Simulation summary

Crystal; Symmetry; Method; Result
CuPdSe; C2/m; r2SCAN; "electrons per atom (filled shells, Cu 3d) 9.7; band centre from the Fermi level (filled shells, Cu 3d) -2.73 eV; electrons per atom (filled shells, Pd 4d) 9.3; band centre from the Fermi level (filled shells, Pd 4d) -2.70 eV; electrons per atom (filled shells, Se 4p) 4.5; band centre from the Fermi level (filled shells, Se 4p) -4.38 eV"
Y5MgAu6; Immm; r2SCAN; "interband ε2 (3 eV) 8.2; interband ε2 (5 eV) 6.2"
YNiAl6; P4/mmm; r2SCAN; "permittivity at 633 nm (ε1) 1.4; permittivity at 633 nm (ε2) 26"
C5H9N9O2S; P-1; r2SCAN+rVV10; "electrons per atom (filled shells, C 2p) 2.7; band centre from the valence band top (filled shells, C 2p) -5.31 eV; electrons per atom (filled shells, H 1s) 0.6; band centre from the valence band top (filled shells, H 1s) -5.89 eV; electrons per atom (filled shells, O 2p) 4.6; band centre from the valence band top (filled shells, O 2p) -3.88 eV"
Sr8AsP3Cl4; R-3m; r2SCAN + spin-orbit coupling; "valence spin splitting 0.00 meV; valence spin splitting coefficient α 0.00 eV Å; conduction spin splitting 0.00 meV; conduction spin splitting coefficient α 0.00 eV Å"
KLiSn; I4/mmm; r2SCAN; "electrons per atom (filled shells, K 3p) 6.0; band centre from the Fermi level (filled shells, K 3p) -15.29 eV; electrons per atom (filled shells, Sn 5s) 1.6; band centre from the Fermi level (filled shells, Sn 5s) -6.78 eV; electrons per atom (filled shells, Sn 5p) 3.5; band centre from the Fermi level (filled shells, Sn 5p) -1.43 eV"
RhO(SO4); C2/c; r2SCAN; "field gradient Vzz (Rh) -17.0 ×10²¹ V/m²; field gradient's asymmetry (Rh) 0.59; field gradient Vzz (S) -1.05 ×10²¹ V/m²; field gradient's asymmetry (S) 0.54; quadrupole coupling size (S) 1.76 MHz; highest NQR line (S) 0.923 MHz"
C4H6O2N2; P2_1/c; r2SCAN+rVV10; "hole mass (at 2° from [101]) 0.90 m_e; hole mass (along b) 1.9 m_e; hole mass (at 14° from [10−1]) 12 m_e"
Y2TaB6; P6/mmm; r2SCAN; "mean Bader basin volume (Y) 12.4 Å³; mean Bader basin volume (Ta) 13.7 Å³; mean Bader basin volume (B) 9.9 Å³"
Cu3ZnGe; R-3m; r2SCAN; "shear modulus 50.1 GPa; Young's modulus 130 GPa; Poisson ratio 0.30; density 7.86 g/cm³; hydrostatic bulk modulus 110 GPa; universal anisotropy index 0.42"
Mo2CrB2; Immm; r2SCAN; mean interband ε2 from 800 to 2500 nm 49
CaPd2Ga3; P6/mmm; r2SCAN; formation energy -0.7 eV/atom
TaRuSi; P-62m; r2SCAN; "plasma frequency 2.66 eV; rms Fermi velocity 2.27 ×10⁵ m/s; resistivity times mean free path 17.4 ×10⁻¹⁶ Ω m²; lowest plasma frequency 2.14 eV; highest plasma frequency 3.48 eV; resistivity times mean free path along best axis 10.6 ×10⁻¹⁶ Ω m²"
LaAuSnS; R-3m; r2SCAN+rVV10; states at the Fermi level 0.25 per eV per atom
Ca2Ag3AuAl4; P-4m2; r2SCAN; "states at the Fermi level per eV per atom of its element (Ca 3d) 0.45; states at the Fermi level per eV per atom of its element (Ag 4d) 0.061; states at the Fermi level per eV per atom of its element (Au 5d) 0.097; states at the Fermi level per eV per atom of its element (Al 3p) 0.55"
Dy2CBrCl; P3m1; r2SCAN+rVV10 shifted to the HSE06 gap; "refractive index at long wavelengths 2.62; electronic permittivity 6.88; refractive index at 589 nm 2.42; birefringence at long wavelengths 0.362; birefringence at 589 nm 0.178; onset of direct absorption at 1 per μm 1.55 eV"
Cu2ScSb2O4Se2; I4/mmm; r2SCAN+rVV10; "interband ε2 (0.5 eV) 28; interband ε2 (0.75 eV) 8.0; interband ε2 (1 eV) 2.8; interband ε2 (1.25 eV) 0.66; interband ε2 (1.5 eV) 0.78; interband ε2 (2 eV) 4.0"
NiPSe4; C2/m; r2SCAN+rVV10; "permittivity at 633 nm (ε1) 7.0; permittivity at 633 nm (ε2) 12"
Sc4Pd3Ag; P4/mmm; r2SCAN; "wavelength (dip in reflectance) 480 nm; reflectance (dip in reflectance) 20 %"
AgZn4Al; C2/c; r2SCAN; "unscreened plasma energy of free electrons 7.21 eV; least unscreened plasma energy over polarisations 6.82 eV; lowest plasmon 11.84 eV; plasmonic quality −ε1/ε2 at 633 nm 0.45; sunlight absorbed by an opaque piece 24 %; daylight through a 10 nm film 10 %"
Sr10CuFe4O20; I4/m; r2SCAN+U; "magnetisation 0.33 T; spin polarisation at Fermi level 100 %"
MgPd8Sn2; Immm; r2SCAN; mean interband ε2 from 800 to 2500 nm 34
MgCoCu; Imma; r2SCAN; "states at the Fermi level per eV per atom of its element (Co 3d) 0.81; states at the Fermi level per eV per atom of its element (Cu 3d) 0.13"
D03 Fe3Co; -; r2SCAN; "colour CIELAB (L*) 80; colour CIELAB (a*) -1; colour CIELAB (b*) 2; colour CIELAB (C*) 2"